Computed values

Compound, Space group, System, Theory, Mean distance to the nearest neighbour [Å], Distance between the film's outermost nuclei [Å], Shortest distance between two atoms [Å]
As₂GaIn, "Pmc2₁, orthorhombic", "(010)-oriented surface, 21.6 Å film", HSE06, 2.512, 19.66, 2.460
NbTaTi₃, "C2/m, monoclinic", "(110)-oriented surface, 12.8 Å film", r2SCAN, 2.710, 12.02, 2.622